First-principles data

transition-state theory with Eckart tunneling on PW6B95-D3(BJ)//ωB97X-D3(BJ) predicts that the gas-phase formation of WO(NH₂NH)F₃ and HF from WOF₄ and N₂H₄ by protonolysis (remark: the same calculation in ωB97M-V missed its lab check on rates) has a log10 of the rate constant in cm³ molecule⁻¹ s⁻¹ (100 °C, high-pressure limit) of -15.8, a log10 of the rate constant in cm³ molecule⁻¹ s⁻¹ (200 °C, high-pressure limit) of -15.6, a log10 of the rate constant in cm³ molecule⁻¹ s⁻¹ (300 °C, high-pressure limit) of -15.4 and a log10 of the rate constant in cm³ molecule⁻¹ s⁻¹ (400 °C, high-pressure limit) of -15.2. r²SCAN on HSE06 geometries predicts that Mg(Al) in alpha-Al₂O₃ (R3̄c) (charge 0, spin 1/2, about C1 symmetry, nucleus: Al with 6 O at 1.83 to 2.05 Å, 2.05 Å from the atom with the most spin) has a quadrupole coupling eQVzz/h of ²⁷Al of 2.89 MHz and a net spin on the atom (in its Voronoi cell) of -0.005 electrons. RPBE//rev-vdW-DF2 gives an adlayer of CH3O on Si-terminated NiSi2(111) (1.15 nm² cell) (remark: not checked against measurements; the surface itself rearranges; at best metastable in rev-vdW-DF2; may be far too high, as forms that rebuild the surface were set aside) a mean formation energy per adsorbate (12.2 per nm², against CH4(g), H2O(g) and H2(g)) of 1.77 eV. HSE06 hybrid DFT gives Cl_S in free-standing monolayer 2H-MoS₂ under 4% biaxial tensile strain (remark: depends on the cell's size; a lower bound, as the guest's own compounds aren't counted; not checked against measurements) a formation energy when neutral (Mo-rich, with Cl from Cl2 gas) of -0.39 eV and a formation energy when neutral (S-rich, with Cl from Cl2 gas) of 1.00 eV. optB88-vdW//rev-vdW-DF2 gives CH₂/C54-TiSi₂(131) (Si/Ti-terminated, axis convention a < b < c) (remark: the same calculation in rev-vdW-DF2 missed its lab check) a formation energy (against CH4(g) and H2(g)) of 0.39 eV. CCSD(T)//ωB97X-D3(BJ) predicts that O⁻ production by DEA to gas-phase MoOCl₂ with MoCl₂ as the neutral fragment (remark: not checked against measurements; some of this molecule's thresholds have a large triples correction) has a thermochemical threshold energy at 0 K of 5.40 eV. r²SCAN with HSE06 band edges predicts that Alᵢ in monoclinic HfO₂ (under the most favourable growth conditions for the dopant, Δμ_Al = -0.35 eV relative to the elemental phase) (remark: a lower state may be missing; not checked against measurements) has a formation energy with Fermi level at valence band top (charge +2) of -4.02 eV and a formation energy with Fermi level at valence band top (charge +1) of 0.19 eV. r²SCAN+rVV10 predicts that the band of the As-H stretch of AsH2 bonded to Ge (the lower in wavenumber of 2 such; one mode per cell) at the reacting site after the step AsH3(g) → AsH2* + H* (at neighbouring atoms of two dimers in one row (bare Ge and bare Ge)) on bare Si(001) slab with the (2×1) reconstruction (2.4 nm² per periodic cell) (remark: the product may have lower forms) has a harmonic wavenumber of 2120 cm-1, an anharmonic wavenumber (Morse estimate) of 2036 cm-1 and a harmonic wavenumber with D in place of H of 1509 cm-1. transition-state theory on rev-vdW-DF2//r²SCAN+rVV10 gives the reaction OH* + BuSH → SBu* + H2O (BuSH = butanethiol) on amorphous SiO₂ with 4.1 OH/nm² (cell footprint 1.45 nm², gas pressure set to 10 Pa) (remark: this method missed its lab check on sticking probabilities; one patch of a glass that a learned potential made; the slab has a lower form) a log10 of the net rate per site in s⁻¹, ignoring competing reactions (150 °C) of -9.6, a log10 of the net rate per site in s⁻¹, ignoring competing reactions (250 °C) of -8.1, a log10 of the net rate per site in s⁻¹, ignoring competing reactions (350 °C) of -7.0 and a log10 of the net rate per site in s⁻¹, ignoring competing reactions (450 °C) of -6.2. ωB97X-D3(BJ) predicts that gaseous Ag(PMe3)⁻ (singlet, in loosely held pieces, anion of: (trimethylphosphine)silver) has a Ag-P distance of 4.780 Å. DD-r²SCAN gives the O(N)–Zn(Al) complex in w-AlN (energetically preferred configuration in each charge state) (remark: not checked against measurements) a transition level above valence band (+1/0) of 0.67 eV, a pressure coefficient of the transition level's height above the valence band (+1/0) of -2 meV/GPa and a pressure coefficient of the transition level's depth below the conduction band (+1/0) of 46 meV/GPa. r²SCAN-D4//ωB97X-D3(BJ) predicts that electron-impact ion-pair formation from gas-phase ZrCl(NH₂)₃ giving Zr(NH₂)₃⁺ and Cl⁻ (remark: not checked against measurements) has a thermochemical threshold energy at 0 K of 7.38 eV.